{"compound": "cubic Nb8Fe7IrSb8 (niobium iron iridium antimonide)", "space_group": "F-43m", "system": "double counting: fixed, bands: r2scan, kelvin: 600", "method": "r2SCAN+DMFT at 600 K with a fixed double counting", "proportion of states on the magnetic ions at the poorer edge of the DMFT band gap, defined as 0 if the gap is absent or set by a broad band [%]": 0.00}